We ran DFT (r2SCAN) on Ir3V2Mg [P4/mmm] and found that its density of states N(E) averaged over approximately EF ± 0.2 eV is 0.893 states/eV per atom.

When a neutral Cu-on-Ag antisite in AgCu6 [R-3] (28-atom cell) is calculated with r2SCAN+SOC, the density of states N(E) averaged over approximately EF ± 0.4 eV is 0.291 states/eV per atom.

When neutral Pt on the Cu site in Cu2Pt9Mo [P4/mmm] (48-atom supercell, elemental reference states) is calculated with r2SCAN+D3(BJ)-ATM, the formation enthalpy is 0.6 eV.

We ran DFT-LDA on a (110)-oriented Zn2Ag8Sc surface [C2/m] (film thickness 4.0 Å) and found that its density of states N(E) averaged over approximately EF ± 0.2 eV is 0.509 states/eV per atom.

When Ge substituting for As (site 1 of 2) in In4NAs3 [Amm2] (1 in 12) is calculated with r2SCAN+rVV10 (remark: doubtful: it includes the strain energy of another functional's geometry), the energy of substitution is 1.3 eV.

When a (100)-oriented Zn4Rh2Mg3 surface [C2/m] (film thickness 12.5 Å) is calculated with HSE12s, the density of states N(E) averaged over approximately EF ± 0.2 eV is 0.268 states/eV per atom.

When SnNiCoZr [F-43m] is calculated with PBEsol+DMFT, the largest long-lived d-shell local moment in the paramagnetic state is 0.487 μB and the maximum equal-time d-shell moment is 1.443 μB.

When a (11-20)-oriented AgNiF2 surface [R-3m] (film thickness 7.3 Å) is calculated with HISS (remark: doubtful: this k-mesh is coarse for a metal), the work function φ is 3.1 eV.

We ran DFT (PBEsol) on a Pt dopant on a Cu site (site 2 of 3) in Cu3Ag2Co3 [P3m1] (doped with 16.7% platinum) and found that its density of states N(E) averaged over approximately EF ± 0.4 eV is 0.730 states/eV per atom, its spin polarization near EF is -54.88 %, its net magnetic moment of the simulation cell (spin only) is 10.44 μB and its maximum local spin moment is 1.774 μB.

We ran hybrid DFT (HSE06) on a C dopant on a P site in CoTa4P [P4/mcc] (1 of 4 replaced) (remark: doubtful: it includes the strain energy of another functional's geometry) and found that its energy of substitution is 2.8 eV.

When a neutral vacant Mg site in Rh4Zr3Mg [R-3m] (32-atom supercell, elemental reference states) is calculated with optB86b-vdW (remark: doubtful: it includes the strain energy of another functional's geometry), the formation enthalpy is 2.1 eV.

When SnAgMg [I4/mmm] is calculated with DFT (PBEsol) (remark: without LO-TO splitting), the highest-frequency Γ mode without LO–TO splitting is 217 cm^-1.

When CuLaO3 [Ama2] is calculated with DFT (r2SCAN), the calculated minimum direct band gap is 1.380 eV.

When Al2In2Sc4ON7 [Cm] (middle one of the dopant pairs) is calculated with vdW-DF-cx (remark: doubtful: it includes the strain energy of another functional's geometry), the defect pairing energy (negative when pairing is favourable) is 0.342 eV.

When SnAg4Au [Amm2] is calculated with MACE-MPA-0 (machine-learned potential), the ΔHf is 0.0 eV per atom.

When a neutral vacant Ga site in Ga2MgCa5 [Fmmm] (32-atom supercell, elemental reference states) is calculated with hybrid DFT (HSE06) (remark: doubtful: it includes the strain energy of another functional's geometry), the formation enthalpy is 1.2 eV.